Relaxed structures from a DFT study of Si on Se's site in MgZn7Se8 (F-43m)

They can include metastable forms and reference structures, such as a clean host or a free molecule. Learned potentials proposed many of the starting structures, and made any amorphous part.

A periodic cell (Mg4Se31SiZn28, charge +2), relaxed in r2SCAN:
64
Lattice="0 11.4043 0 -11.4043 0 0 0 0 11.4043" pbc="T T T"
Mg -5.667 5.695 0.033
Zn -2.827 8.531 0.02
Zn -5.707 11.375 0.006
Zn -2.819 2.766 0.063
Se -9.958 7.111 1.316
Se -7.115 9.949 1.424
Se -1.451 9.993 1.401
Se -4.256 1.345 1.472
Se -9.938 1.451 1.461
Se -1.454 4.25 1.45
Se -7.187 4.266 1.455
Se -4.227 7.161 1.468
Zn -6.009 2.533 2.548
Zn -11.25 8.68 2.669
Zn -0.016 2.817 2.846
Zn -8.652 5.702 2.817
Zn -2.696 5.86 2.817
Zn -5.668 8.553 2.842
Zn -8.535 11.396 2.837
Zn -2.845 11.298 2.926
Se -1.161 7.236 4.043
Se -9.922 4.183 4.216
Se -7.225 7.178 4.23
Se -7.145 1.427 4.297
Se -1.469 1.435 4.28
Se -4.177 9.803 4.303
Se -9.966 10.035 4.257
Se -4.009 4.818 4.772
Zn -6.242 5.438 5.481
Mg -11.302 5.738 5.614
Zn -2.671 8.35 5.617
Zn -8.618 2.8 5.723
Zn -8.642 8.581 5.715
Mg -5.598 11.359 5.676
Zn -0.052 11.38 5.689
Zn -2.756 2.826 5.82
Si -3.45 6.311 6.584
Se -10.055 1.429 7.126
Se -1.444 9.926 7.095
Se -7.179 9.983 7.112
Se -4.233 1.469 7.16
Se -7.221 4.199 7.215
Se -1.406 4.375 7.151
Se -9.96 7.181 7.176
Zn -8.634 11.399 8.53
Zn -2.818 11.394 8.502
Zn -5.733 2.749 8.582
Zn -11.369 2.883 8.613
Zn -8.619 5.735 8.565
Zn -0.066 8.522 8.57
Zn -3.105 5.559 8.765
Zn -6.007 8.891 8.848
Se -1.459 1.472 9.908
Se -7.121 7.116 9.928
Se -9.955 9.897 9.923
Se -7.177 1.368 9.987
Se -9.982 4.301 10.005
Se -1.526 7.069 9.952
Se -4.235 9.994 9.975
Se -4.335 4.057 10.085
Mg -11.374 0.021 11.351
Zn -8.584 2.839 11.392
Zn -0.074 5.686 11.393
Zn -8.529 8.536 11.371

A periodic cell (Mg8Se63SiZn56, charge +2), relaxed in r2SCAN:
128
Lattice="-11.4043 0 11.4043 0 11.4043 11.4043 -11.4043 11.4043 0" pbc="T T T"
Zn -2.829 2.749 0.105
Mg -5.719 5.686 0.07
Zn -11.239 8.673 2.682
Zn -0.03 2.819 2.848
Zn -2.865 5.694 2.875
Zn -5.718 8.558 2.86
Se -4.29 4.261 4.279
Se -7.139 7.13 4.273
Se -9.94 10.015 4.263
Se -12.849 12.803 4.276
Mg -11.273 5.753 5.618
Zn -8.531 2.838 5.695
Zn -2.863 2.842 5.695
Zn -5.708 5.704 5.697
Mg -0.047 5.685 5.709
Zn -2.857 8.542 5.721
Zn -8.541 8.577 5.697
Zn -11.436 11.372 5.686
Mg -5.679 11.389 5.728
Zn -8.674 14.198 5.728
Se -7.136 4.273 7.127
Se -4.291 7.13 7.134
Se -12.858 9.926 7.097
Se -9.928 7.193 7.172
Se -7.163 9.96 7.172
Se -10.037 12.775 7.153
Se -15.659 12.852 7.155
Se -12.887 15.631 7.168
Zn -5.72 2.838 8.538
Zn -8.535 5.73 8.541
Zn -2.865 5.707 8.547
Zn -11.457 8.528 8.547
Zn -14.243 11.406 8.499
Zn -11.359 2.898 8.612
Zn -5.708 8.564 8.559
Zn -0.036 8.577 8.574
Zn -8.596 11.36 8.571
Zn -2.848 11.399 8.574
Zn -11.442 14.243 8.561
Zn -5.734 14.174 8.605
Zn -8.67 17.122 8.574
Zn -17.448 8.901 8.859
Se -12.886 12.836 9.95
Se -15.662 15.636 9.93
Se -9.976 4.332 10
Se -12.929 7.081 9.959
Se -7.158 7.17 9.96
Se -9.996 9.903 9.952
Se -15.658 9.984 9.985
Se -4.282 9.989 9.982
Se -18.553 12.829 9.98
Se -7.18 12.78 10.001
Se -10.018 15.659 9.999
Se -12.846 18.532 9.979
Mg -11.388 0.035 11.362
Zn -8.592 2.858 11.387
Zn -11.475 5.704 11.41
Mg -5.681 5.709 11.386
Zn -14.263 8.517 11.443
Zn -8.577 8.543 11.404
Zn -19.931 8.571 11.375
Zn -2.836 8.582 11.39
Zn -17.112 11.41 11.397
Mg -11.421 11.387 11.408
Zn -5.721 11.38 11.42
Zn -8.58 14.239 11.418
Zn -14.25 14.281 11.37
Zn -11.431 17.113 11.404
Se -9.913 18.524 12.749
Se -10.046 7.142 12.819
Se -18.523 9.987 12.82
Se -7.157 9.957 12.849
Se -15.66 12.823 12.826
Se -12.86 15.68 12.848
Se -12.841 21.393 12.81
Se -12.849 4.258 12.854
Se -15.663 7.156 12.89
Se -12.901 9.956 12.873
Se -4.288 12.75 12.883
Se -9.975 12.842 12.871
Se -21.345 12.867 12.862
Se -7.178 15.609 12.876
Se -18.609 15.705 12.86
Se -15.643 18.581 12.851
Zn -17.446 13.94 13.926
Zn -8.687 5.71 14.248
Zn -5.678 8.577 14.235
Zn -19.954 11.41 14.245
Zn -8.542 17.111 14.236
Zn -14.107 17.298 14.204
Zn -11.448 8.568 14.269
Zn -14.273 11.377 14.309
Zn -8.569 11.407 14.265
Zn -5.707 14.228 14.264
Zn -11.41 14.256 14.251
Zn -14.252 22.738 14.29
Se -12.579 18.645 15.47
Se -9.907 15.61 15.611
Se -18.645 18.593 15.643
Se -12.882 7.16 15.657
Se -15.662 9.93 15.666
Se -10.032 10.004 15.686
Se -7.151 12.82 15.662
Se -18.573 12.861 15.701
Se -12.874 12.865 15.693
Se -21.392 15.62 15.661
Se -15.59 21.228 15.7
Se -15.422 16.225 16.201
Zn -17.68 16.822 16.865
Zn -14.11 19.767 17.028
Zn -8.674 8.573 17.131
Zn -11.45 11.42 17.121
Mg -17.047 22.774 17.075
Zn -14.163 14.235 17.249
Si -14.839 17.708 18
Se -12.851 9.985 18.541
Se -10.026 12.871 18.521
Se -18.619 21.387 18.518
Se -15.647 12.879 18.586
Se -18.651 15.594 18.617
Se -12.799 15.797 18.552
Se -21.413 18.567 18.576
Zn -8.616 11.456 19.946
Zn -14.507 16.973 20.184
Se -12.861 12.9 21.324
Se -18.554 18.51 21.329
Se -21.341 21.352 21.336
Se -15.742 15.483 21.516

A periodic cell (Mg4Se31SiZn28, charge +2), relaxed in r2SCAN:
64
Lattice="0 11.4043 0 -11.4043 0 0 0 0 11.4043" pbc="T T T"
Zn -8.636 2.827 0.014
Mg -5.713 5.686 0.049
Zn -0.108 5.69 0.014
Zn -2.88 8.529 0.024
Zn -5.75 11.366 0.028
Zn -2.856 2.75 0.084
Se -9.977 7.108 1.337
Se -7.16 9.94 1.443
Se -1.499 9.995 1.398
Se -4.293 1.334 1.485
Se -9.983 1.43 1.467
Se -1.486 4.238 1.46
Se -7.23 4.262 1.467
Se -4.279 7.16 1.478
Zn -6.051 2.523 2.548
Zn -11.298 8.683 2.672
Zn -2.747 5.845 2.813
Zn -0.038 2.813 2.853
Zn -8.669 5.697 2.851
Zn -5.721 8.548 2.876
Zn -2.882 11.288 2.942
Zn -8.585 11.38 2.857
Se -1.197 7.218 4.021
Se -9.956 4.176 4.23
Se -7.181 1.413 4.305
Se -1.503 1.431 4.281
Se -7.248 7.165 4.269
Se -4.208 9.789 4.322
Se -10.007 10.021 4.276
Se -4.059 4.776 4.747
Zn -6.27 5.389 5.505
Mg -11.339 5.744 5.605
Zn -2.689 8.302 5.62
Zn -8.667 2.768 5.727
Zn -8.668 8.578 5.729
Mg -5.635 11.347 5.682
Zn -0.105 11.373 5.7
Zn -2.808 2.813 5.794
Si -3.455 6.254 6.581
Se -10.11 1.422 7.142
Se -1.475 4.402 7.121
Se -1.49 9.911 7.093
Se -7.227 10.002 7.125
Se -4.278 1.472 7.152
Se -7.278 4.16 7.233
Se -9.999 7.171 7.18
Zn -2.879 11.377 8.484
Zn -8.669 0.018 8.568
Zn -5.77 2.74 8.595
Zn -0.023 2.88 8.63
Zn -8.665 5.718 8.574
Zn -0.103 8.524 8.562
Zn -3.174 5.585 8.802
Zn -6.068 8.889 8.855
Se -1.521 1.461 9.9
Se -7.158 7.098 9.927
Se -9.994 9.893 9.931
Se -7.209 1.373 10.015
Se -10.033 4.296 10.018
Se -1.563 7.07 9.956
Se -4.287 9.992 9.977
Se -4.377 4.048 10.105
Mg -0.021 0.019 11.344
Zn -8.565 8.527 11.373

A periodic cell (Mg8Se63SiZn56, charge +2), relaxed in r2SCAN:
128
Lattice="-11.4043 0 11.4043 0 11.4043 11.4043 -11.4043 11.4043 0" pbc="T T T"
Zn -2.835 2.742 0.132
Mg -5.746 5.684 0.099
Zn -11.22 8.684 2.659
Zn -0.029 2.819 2.85
Zn -8.528 5.701 2.841
Zn -2.877 5.699 2.884
Zn -5.722 8.568 2.869
Se -4.292 4.26 4.286
Se -7.131 7.13 4.277
Se -9.927 10.018 4.255
Se -12.846 12.797 4.279
Mg -11.247 5.767 5.586
Zn -8.509 2.846 5.697
Zn -2.861 2.836 5.691
Zn -5.699 5.709 5.7
Mg -0.053 5.687 5.706
Zn -8.533 8.577 5.692
Zn -2.864 8.555 5.726
Zn -11.425 11.372 5.684
Mg -5.677 11.402 5.73
Zn -8.675 14.199 5.727
Se -7.124 4.283 7.127
Se -4.287 7.131 7.137
Se -12.84 9.922 7.097
Se -15.659 12.849 7.148
Se -9.922 7.194 7.165
Se -7.155 9.957 7.168
Se -10.024 12.769 7.154
Se -12.885 15.624 7.165
Zn -8.609 0.083 8.543
Zn -5.699 2.857 8.528
Zn -8.524 5.739 8.532
Zn -2.852 5.709 8.539
Zn -11.452 8.515 8.549
Zn -14.236 11.403 8.484
Zn -11.361 2.918 8.622
Zn -5.704 8.562 8.56
Zn -0.03 8.578 8.574
Zn -8.591 11.341 8.575
Zn -2.868 11.415 8.574
Zn -11.436 14.236 8.552
Zn -5.757 14.174 8.616
Zn -8.671 17.116 8.575
Zn -17.454 8.908 8.861
Se -12.885 12.834 9.943
Se -15.652 15.647 9.924
Se -9.98 4.357 9.988
Se -12.942 7.08 9.963
Se -7.156 7.174 9.96
Se -9.993 9.89 9.958
Se -15.653 9.989 9.979
Se -4.286 9.99 9.986
Se -7.184 12.763 10.012
Se -18.541 12.858 9.972
Se -10.015 15.649 9.999
Se -12.837 18.529 9.979
Mg -11.389 0.05 11.354
Zn -8.588 2.887 11.37
Zn -11.488 5.707 11.414
Mg -5.671 5.718 11.376
Zn -8.568 8.542 11.414
Zn -19.928 8.572 11.372
Zn -2.835 8.576 11.384
Zn -17.1 11.428 11.382
Mg -11.423 11.382 11.403
Zn -5.722 11.374 11.441
Zn -8.584 14.226 11.423
Zn -14.242 14.292 11.357
Zn -11.418 17.11 11.406
Zn -14.271 8.52 11.453
Se -9.893 18.517 12.746
Se -10.051 7.143 12.819
Se -18.512 9.997 12.809
Se -15.659 12.842 12.818
Se -21.337 12.887 12.85
Se -18.608 15.725 12.846
Se -12.854 15.678 12.842
Se -12.841 21.396 12.803
Se -12.855 4.263 12.864
Se -15.673 7.159 12.896
Se -12.905 9.958 12.874
Se -7.155 9.952 12.865
Se -4.286 12.732 12.911
Se -9.978 12.836 12.873
Se -7.184 15.588 12.893
Se -15.641 18.579 12.851
Zn -17.451 13.96 13.913
Zn -8.691 5.716 14.249
Zn -19.945 11.422 14.233
Zn -11.402 14.266 14.248
Zn -14.106 17.293 14.199
Zn -17.074 19.975 14.245
Zn -11.449 8.57 14.273
Zn -14.278 11.393 14.301
Zn -8.57 11.415 14.274
Zn -5.702 14.219 14.281
Zn -14.252 22.706 14.318
Se -12.555 18.644 15.429
Se -9.889 15.603 15.611
Se -18.646 18.587 15.644
Se -12.888 7.167 15.661
Se -15.662 9.943 15.666
Se -10.032 10.01 15.692
Se -7.141 12.809 15.676
Se -18.57 12.874 15.693
Se -12.871 12.873 15.685
Se -21.393 15.624 15.661
Se -15.568 21.179 15.734
Se -15.426 16.217 16.185
Zn -17.662 16.826 16.872
Zn -8.671 8.572 17.129
Zn -11.452 11.433 17.123
Zn -14.043 19.716 17.052
Mg -17.031 22.75 17.074
Zn -14.17 14.239 17.223
Si -14.711 17.623 18.022
Se -12.854 9.998 18.548
Se -10.031 12.903 18.52
Se -12.818 15.851 18.496
Se -18.627 21.398 18.521
Se -15.651 12.902 18.586
Se -18.655 15.594 18.617
Se -21.412 18.564 18.574
Zn -14.615 17.02 20.254
Se -12.872 12.922 21.319
Se -18.551 18.506 21.327
Se -21.333 21.365 21.329
Se -15.776 15.462 21.561

A periodic cell (Mg4Se31SiZn28, charge +4), relaxed in r2SCAN:
64
Lattice="0 11.4043 0 -11.4043 0 0 0 0 11.4043" pbc="T T T"
Zn -8.584 2.841 0.031
Zn -2.835 8.59 0.051
Zn -2.651 2.672 0.221
Mg -5.713 5.711 0.174
Zn -8.735 8.765 0.199
Se -4.3 1.448 1.424
Se -1.419 4.337 1.419
Se -9.98 7.129 1.409
Se -7.087 10.006 1.418
Se -1.431 9.989 1.431
Se -9.964 1.464 1.452
Se -7.201 4.233 1.478
Se -4.219 7.201 1.461
Zn -8.557 0.025 2.826
Zn -2.823 0.038 2.815
Zn -11.396 2.877 2.828
Zn -5.707 2.878 2.831
Zn -8.56 5.73 2.827
Zn -2.863 5.744 2.831
Zn -11.379 8.6 2.814
Zn -5.671 8.566 2.828
Se -7.134 1.469 4.218
Se -1.411 1.456 4.249
Se -9.953 4.295 4.22
Se -4.24 4.281 4.249
Se -7.149 7.195 4.241
Se -1.428 7.172 4.191
Se -4.248 9.993 4.198
Se -9.973 10.015 4.254
Zn -5.992 5.446 5.313
Zn -2.486 8.933 5.345
Zn -8.76 2.666 5.48
Zn -11.391 0.038 5.673
Mg -5.679 0.021 5.682
Zn -2.848 2.819 5.669
Mg 0.001 5.744 5.681
Zn -8.604 8.583 5.671
Se -9.986 1.449 7.134
Se -4.222 1.46 7.13
Se -1.45 4.242 7.093
Se -9.964 7.203 7.123
Se -7.182 9.98 7.098
Se -1.392 10.028 7.144
Se -7.078 4.35 7.22
Si -5.48 5.944 8.265
Zn -8.554 0.03 8.52
Zn -2.857 0.031 8.527
Zn -5.733 2.638 8.535
Zn 0.001 2.88 8.524
Zn -8.796 5.688 8.529
Zn -11.386 8.567 8.524
Zn -2.463 5.46 8.811
Zn -5.98 8.959 8.82
Se -4.39 4.362 9.815
Se -7.075 7.03 9.82
Se -1.476 1.506 9.902
Se -9.918 9.948 9.898
Se -7.167 1.414 9.998
Se -10.012 4.259 10.001
Se -1.412 7.203 9.988
Se -4.233 10.011 9.986
Mg -11.392 0.029 11.348
Zn -5.689 0.031 11.39
Zn -11.4 5.735 11.386

A periodic cell (Mg8Se63SiZn56, charge +4), relaxed in r2SCAN:
128
Lattice="-11.4043 0 11.4043 0 11.4043 11.4043 -11.4043 11.4043 0" pbc="T T T"
Mg -5.72 5.681 0.205
Zn -2.623 2.61 0.271
Zn -8.793 8.775 0.27
Zn -2.836 0.016 2.836
Zn -11.389 8.564 2.841
Zn -8.568 11.396 2.85
Zn -11.408 14.238 2.849
Zn -5.725 2.84 2.919
Zn -8.563 5.679 2.918
Zn -2.868 5.691 2.919
Zn -5.713 8.534 2.919
Se -4.289 4.26 4.301
Se -7.141 7.111 4.302
Se -9.98 9.972 4.281
Se -12.83 12.824 4.279
Zn -13.901 8.906 5.366
Zn -8.808 14 5.471
Mg -5.689 0.027 5.71
Zn -8.555 2.854 5.716
Mg -11.371 5.713 5.715
Zn -5.708 5.695 5.734
Mg -0.058 5.677 5.71
Zn -8.559 8.547 5.709
Zn -2.86 8.544 5.722
Mg -5.722 11.341 5.712
Zn -11.393 11.413 5.691
Zn -14.26 14.248 5.708
Se -7.138 4.265 7.141
Se -4.282 7.121 7.139
Se -9.931 7.144 7.169
Se -7.173 9.918 7.177
Se -12.81 9.994 7.165
Se -9.995 12.811 7.173
Se -15.663 12.875 7.167
Se -12.888 15.631 7.176
Zn -11.347 8.54 8.53
Zn -14.269 11.462 8.531
Zn -8.564 0.051 8.556
Zn -11.353 2.843 8.561
Zn -5.715 2.865 8.567
Zn -8.538 5.691 8.569
Zn -2.88 5.693 8.56
Zn -5.712 8.524 8.562
Zn -0.067 8.538 8.579
Zn -8.568 11.339 8.563
Zn -2.867 11.338 8.581
Zn -5.737 13.987 8.552
Zn -11.472 14.239 8.566
Zn -8.825 17.079 8.556
Zn -17.392 8.967 8.847
Zn -13.831 5.418 8.853
Se -9.977 4.269 9.991
Se -12.804 7.174 10.022
Se -7.172 7.153 9.959
Se -9.967 9.928 9.962
Se -15.635 9.997 10.018
Se -4.289 9.95 9.998
Se -18.538 12.827 9.99
Se -12.879 12.838 9.966
Se -7.178 12.777 10.026
Se -15.653 15.633 9.956
Se -10.03 15.627 10.026
Se -12.855 18.516 9.996
Zn -11.351 5.705 11.423
Mg -5.71 5.69 11.391
Zn -8.552 8.547 11.405
Zn -5.713 11.343 11.419
Mg -11.414 11.391 11.416
Zn -17.104 11.454 11.422
Zn -19.968 14.244 11.418
Zn -14.264 14.256 11.405
Zn -11.468 17.092 11.42
Zn -14.25 19.961 11.419
Zn -14.267 8.543 11.481
Zn -8.593 14.218 11.457
Se -9.989 7.146 12.843
Se -15.669 12.821 12.844
Se -4.323 12.815 12.849
Se -12.824 4.311 12.852
Se -15.642 7.162 12.917
Se -12.869 9.944 12.876
Se -18.495 9.978 12.852
Se -7.146 9.965 12.855
Se -21.362 12.846 12.864
Se -9.976 12.837 12.893
Se -18.571 15.642 12.864
Se -7.206 15.599 12.914
Se -12.849 15.663 12.856
Se -9.992 18.479 12.851
Se -15.655 18.558 12.85
Se -12.854 21.354 12.865
Zn -8.571 5.704 14.203
Zn -5.684 8.547 14.206
Zn -17.112 14.241 14.21
Zn -14.265 17.128 14.208
Zn -11.427 8.554 14.273
Zn -14.261 11.389 14.274
Zn -8.565 11.402 14.273
Zn -11.415 14.249 14.273
Se -18.538 12.839 15.642
Se -21.368 15.674 15.637
Se -12.843 18.533 15.633
Se -15.675 21.368 15.626
Se -12.872 7.159 15.662
Se -15.647 9.934 15.661
Se -9.999 9.976 15.689
Se -12.84 12.817 15.692
Se -7.181 12.841 15.673
Se -15.645 15.641 15.662
Se -9.968 15.628 15.671
Se -18.572 18.571 15.658
Zn -17.401 16.815 16.704
Zn -8.622 8.549 17.103
Zn -11.422 11.396 17.119
Zn -14.268 14.193 17.111
Se -12.838 9.971 18.548
Se -9.989 12.821 18.533
Se -12.842 15.603 18.525
Se -21.413 18.578 18.55
Se -18.609 21.368 18.521
Se -15.636 12.799 18.555
Se -18.476 15.736 18.645
Si -16.892 17.335 19.669
Se -15.804 15.758 21.217
Se -18.467 18.414 21.236
Se -12.883 12.872 21.324
Se -21.337 21.325 21.322
Mg -11.405 11.397 22.786

A periodic cell (Mg8Se63SiZn56, charge +4), relaxed in r2SCAN:
128
Lattice="-11.4043 0 11.4043 0 11.4043 11.4043 -11.4043 11.4043 0" pbc="T T T"
Mg -5.732 5.7 0.164
Zn -8.771 8.761 0.233
Zn -2.574 2.574 0.322
Zn -2.84 0.013 2.843
Zn -11.388 8.566 2.837
Zn -8.571 11.399 2.849
Zn -5.723 2.851 2.918
Zn -8.548 5.687 2.899
Zn -2.879 5.7 2.921
Zn -5.713 8.539 2.911
Zn -11.407 14.241 2.854
Se -4.292 4.266 4.304
Se -7.139 7.118 4.297
Se -9.983 9.975 4.279
Se -12.835 12.828 4.281
Zn -13.899 8.905 5.37
Zn -8.799 14.021 5.476
Mg -5.694 0.031 5.708
Zn -8.553 2.857 5.709
Mg -11.351 5.722 5.703
Zn -5.713 5.702 5.734
Mg -0.072 5.681 5.702
Zn -8.558 8.555 5.705
Zn -2.871 8.556 5.72
Zn -11.392 11.418 5.691
Mg -5.718 11.351 5.709
Zn -14.265 14.25 5.711
Se -7.139 4.267 7.139
Se -4.284 7.126 7.138
Se -9.925 7.154 7.171
Se -7.171 9.927 7.172
Se -12.809 9.998 7.168
Se -9.996 12.818 7.17
Se -15.668 12.875 7.167
Se -12.893 15.634 7.178
Zn -11.334 8.557 8.535
Zn -14.277 11.457 8.534
Zn -5.766 14.014 8.517
Zn -8.557 0.048 8.559
Zn -11.326 2.838 8.563
Zn -5.716 2.867 8.567
Zn -8.534 5.697 8.567
Zn -2.884 5.698 8.563
Zn -5.715 8.53 8.558
Zn -0.077 8.551 8.579
Zn -2.877 11.346 8.582
Zn -8.556 11.355 8.557
Zn -11.483 14.233 8.566
Zn -8.886 17.077 8.551
Zn -17.38 8.921 8.808
Zn -13.755 5.413 8.855
Se -9.964 4.271 9.997
Se -12.777 7.183 10.034
Se -7.171 7.161 9.959
Se -9.954 9.946 9.964
Se -15.647 9.978 10.007
Se -4.293 9.954 9.997
Se -18.535 12.826 9.989
Se -12.893 12.837 9.971
Se -7.168 12.793 10.022
Se -15.659 15.638 9.955
Se -10.051 15.621 10.038
Se -12.86 18.523 9.997
Zn -11.33 5.711 11.433
Mg -5.712 5.695 11.392
Zn -8.548 8.555 11.406
Zn -17.109 11.446 11.42
Mg -11.417 11.396 11.415
Zn -5.71 11.352 11.412
Zn -19.958 14.241 11.425
Zn -14.276 14.261 11.411
Zn -11.481 17.098 11.43
Zn -14.258 19.964 11.422
Zn -14.269 8.543 11.479
Zn -8.588 14.222 11.457
Se -18.502 9.977 12.849
Se -15.68 12.827 12.847
Se -9.988 18.487 12.842
Se -12.821 4.322 12.856
Se -15.651 7.158 12.905
Se -9.98 7.156 12.855
Se -12.877 9.951 12.874
Se -7.146 9.98 12.853
Se -21.367 12.849 12.862
Se -9.979 12.848 12.89
Se -4.321 12.819 12.852
Se -18.567 15.646 12.869
Se -7.189 15.606 12.897
Se -12.864 15.667 12.866
Se -15.663 18.563 12.856
Se -12.858 21.357 12.865
Zn -8.564 5.702 14.211
Zn -5.692 8.556 14.209
Zn -17.116 14.25 14.229
Zn -14.281 17.13 14.222
Zn -11.434 8.563 14.272
Zn -14.267 11.402 14.272
Zn -8.571 11.412 14.27
Zn -11.42 14.259 14.275
Se -18.544 12.84 15.645
Se -21.375 15.68 15.634
Se -12.842 18.535 15.632
Se -15.676 21.366 15.632
Se -12.884 7.169 15.659
Se -15.651 9.942 15.655
Se -10.009 9.99 15.684
Se -12.847 12.828 15.692
Se -7.179 12.847 15.665
Se -9.954 15.634 15.656
Se -15.663 15.663 15.693
Se -18.577 18.58 15.66
Zn -17.369 16.891 16.779
Zn -8.627 8.564 17.091
Zn -11.431 11.409 17.119
Zn -14.27 14.205 17.114
Se -12.849 9.985 18.546
Se -9.978 12.817 18.528
Se -12.804 15.594 18.515
Se -21.433 18.594 18.536
Se -18.613 21.368 18.516
Se -15.641 12.814 18.558
Se -18.559 15.718 18.621
Si -17.034 17.415 19.592
Se -15.861 15.899 21.061
Se -12.888 12.886 21.321
Se -18.555 18.44 21.257
Se -21.346 21.335 21.318
Mg -11.41 11.401 22.783

A periodic cell (Mg4Se31SiZn28, charge +4), relaxed in r2SCAN:
64
Lattice="0 11.4043 0 -11.4043 0 0 0 0 11.4043" pbc="T T T"
Zn -8.587 2.818 0.003
Mg -5.737 5.662 0.035
Zn -8.591 8.517 0
Zn -5.952 0.178 0.2
Zn -11.236 5.457 0.189
Zn -2.866 8.524 0.245
Se -4.295 1.408 1.408
Se -1.483 4.235 1.425
Se -9.995 7.106 1.411
Se -7.162 9.921 1.426
Se -9.964 1.436 1.456
Se -7.197 4.205 1.451
Se -4.293 7.108 1.492
Se -1.444 9.964 1.483
Zn -5.748 2.813 2.829
Zn -0.019 2.817 2.834
Zn -8.589 5.654 2.83
Zn -2.892 5.665 2.839
Zn -5.734 8.511 2.842
Zn -0.007 8.517 2.815
Zn -8.588 11.38 2.835
Zn -2.887 11.4 2.82
Se -7.197 1.429 4.216
Se -9.968 4.203 4.218
Se -1.442 7.092 4.193
Se -4.303 9.955 4.199
Se -1.482 1.415 4.261
Se -4.283 4.23 4.253
Se -7.171 7.117 4.255
Se -9.994 9.921 4.26
Zn -2.548 8.843 5.263
Zn -11.197 0.208 5.444
Zn -6.07 5.332 5.372
Mg -5.719 0.028 5.677
Zn -8.595 2.803 5.667
Zn -2.885 2.827 5.709
Mg -11.373 5.679 5.674
Zn -8.581 8.517 5.703
Se -10.009 1.407 7.13
Se -4.279 1.468 7.14
Se -7.184 4.215 7.144
Se -1.457 4.23 7.106
Se -9.933 7.12 7.136
Se -7.186 9.951 7.108
Se -1.592 9.792 7.296
Si -3.122 8.218 8.373
Zn -5.73 2.816 8.537
Zn -0.031 2.829 8.525
Zn -8.593 5.662 8.532
Zn -8.583 11.389 8.519
Zn -2.896 0.18 8.571
Zn -11.204 8.499 8.582
Zn -2.618 5.342 8.809
Zn -6.125 8.806 8.849
Se -7.164 1.409 9.94
Se -9.996 4.234 9.942
Se -4.182 9.856 9.908
Se -1.458 1.472 9.952
Se -4.31 4.207 9.959
Se -7.216 7.078 9.971
Se -1.486 7.202 9.96
Se -9.925 9.953 9.954
Mg -0.001 0.001 11.396
Zn -2.888 2.817 11.395

A periodic cell (Mg8Se63SiZn56, charge +4), relaxed in r2SCAN:
128
Lattice="-11.4043 0 11.4043 0 11.4043 11.4043 -11.4043 11.4043 0" pbc="T T T"
Mg -5.694 5.703 0.058
Zn -5.708 2.869 2.867
Zn -8.537 5.7 2.868
Zn -2.828 5.709 2.924
Zn -5.691 8.575 2.923
Se -4.273 4.279 4.289
Se -7.122 7.131 4.288
Se -9.956 9.946 4.267
Se -12.859 12.849 4.266
Zn -13.935 8.865 5.264
Zn -11.109 11.697 5.418
Mg -5.692 0.053 5.706
Zn -8.537 2.869 5.696
Zn -2.831 2.917 5.719
Mg -11.345 5.708 5.712
Zn -5.691 5.715 5.718
Zn -8.486 8.575 5.719
Zn -2.841 8.56 5.735
Zn -8.555 14.251 5.695
Se -7.119 4.281 7.133
Se -4.269 7.133 7.136
Se -15.661 12.92 7.15
Se -9.88 7.144 7.152
Se -7.135 9.956 7.18
Se -9.959 12.844 7.168
Se -12.852 15.67 7.178
Se -12.967 9.819 7.295
Si -14.495 8.252 8.38
Zn -5.691 14.21 8.536
Zn -8.606 17.113 8.536
Zn -5.69 2.918 8.574
Zn -8.484 5.713 8.576
Zn -2.844 5.736 8.562
Zn -11.142 8.546 8.585
Zn -5.67 8.56 8.564
Zn -0.015 8.571 8.57
Zn -8.488 11.418 8.563
Zn -2.834 11.393 8.57
Zn -14.262 11.642 8.574
Zn -11.399 14.313 8.562
Zn -13.985 5.358 8.832
Zn -17.51 8.845 8.852
Se -15.551 9.87 9.912
Se -9.957 4.271 9.955
Se -12.871 7.241 9.959
Se -7.135 7.175 9.96
Se -9.889 9.99 9.992
Se -4.267 9.991 9.99
Se -18.536 12.846 9.952
Se -12.823 12.904 9.987
Se -7.113 12.854 9.993
Se -15.63 15.669 9.957
Se -9.961 15.688 9.992
Se -12.817 18.539 9.99
Mg -11.398 0.005 11.403
Zn -8.489 8.563 11.42
Zn -2.833 8.572 11.386
Mg -11.373 11.433 11.435
Zn -5.693 11.409 11.402
Zn -2.847 14.219 11.414
Zn -19.957 14.259 11.42
Zn -14.244 14.315 11.414
Zn -8.545 14.267 11.421
Mg -17.102 17.106 11.41
Zn -11.405 17.113 11.402
Zn -8.598 19.958 11.419
Zn -11.16 5.472 11.65
Zn -14.244 8.555 11.692
Zn -17.355 11.672 11.676
Se -12.856 4.27 12.85
Se -9.96 7.167 12.849
Se -4.29 12.852 12.831
Se -12.816 15.691 12.849
Se -9.963 18.516 12.835
Se -15.635 18.577 12.843
Se -15.666 7.136 12.939
Se -18.535 9.948 12.85
Se -12.814 9.993 12.926
Se -7.112 9.996 12.851
Se -15.637 12.848 12.854
Se -21.345 12.864 12.866
Se -9.927 12.883 12.884
Se -18.561 15.647 12.869
Se -7.158 15.652 12.876
Se -12.857 21.356 12.866
Zn -8.561 5.691 14.247
Zn -5.693 8.533 14.2
Zn -2.856 11.433 14.191
Zn -14.276 17.117 14.199
Zn -11.381 19.955 14.195
Zn -11.386 8.563 14.323
Zn -19.95 11.418 14.254
Zn -14.243 11.424 14.327
Zn -8.542 11.423 14.267
Zn -22.793 14.262 14.25
Zn -17.114 14.252 14.254
Zn -11.389 14.269 14.265
Se -12.812 18.515 15.614
Se -15.691 21.393 15.612
Se -12.848 7.174 15.674
Se -15.628 9.956 15.674
Se -9.956 9.997 15.701
Se -18.56 12.864 15.654
Se -12.813 12.858 15.703
Se -7.154 12.875 15.654
Se -21.344 15.646 15.651
Se -15.649 15.671 15.671
Se -9.933 15.654 15.652
Se -18.546 18.562 15.665
Zn -17.44 16.776 16.776
Zn -8.604 8.533 17.117
Mg -17.099 11.408 17.113
Zn -11.405 11.41 17.121
Zn -14.273 14.216 17.121
Mg -22.801 17.106 17.111
Se -12.819 9.99 18.543
Se -9.972 12.851 18.523
Se -12.832 15.643 18.531
Se -18.586 21.387 18.521
Se -15.634 12.852 18.578
Se -18.543 15.667 18.565
Se -21.364 18.575 18.578
Zn -8.604 11.429 19.952
Zn -11.393 14.222 19.961
Se -12.857 12.872 21.353
Se -15.687 15.634 21.383
Se -18.588 18.514 21.393
Se -21.34 21.354 21.351
